We ran r²SCAN on orthorhombic BaCu<sub>2</sub>S<sub>2</sub>(001) surface (CuS termination above Cu, from the bulk band edges) and found that its electron affinity (EA) is 2.90 eV.

When LaZnB<sub>5</sub>O<sub>10</sub>(10-2) surface (No. 14) (LaO termination above BO, from the bulk band edges) is calculated with HSE, the electron affinity (EA) is -0.36 eV.

When CrNbO<sub>4</sub>(010) surface (No. 12) (CrNbO<sub>4</sub> termination above CrNbO<sub>4</sub>, from the bulk band edges) is calculated with HSE, the electron affinity (EA) is 3.16 eV.

When SrV<sub>4</sub>O<sub>9</sub>(100) surface (No. 85) (O termination above VO, from the bulk band edges) is calculated with r2SCAN+U, the electron affinity (EA) is 4.64 eV.